Computed values

crystal, case, functional, remark, initial-state term of ΔEB(Mo 3d5/2) relative to the substrate line [eV]
O(2×1)/Mo(110) with threefold-hollow adsorption at θ_O = 0.5, "surface Mo atom (bonded to O and 10 Mo, and to Cl of the adsorbate; 1.1 Å below the adsorbate-free surface's top heavy atom; one of 3 alike) beside intact adsorbed WCl5, coverage 0.89 per nm²", r2SCAN ΔSCF on r2SCAN+rVV10 geometries, "its lab check passed, but had no case like this; partly dissociated, with a bond stretched by over 18%; at best metastable, as a reacted form is lower", 0.32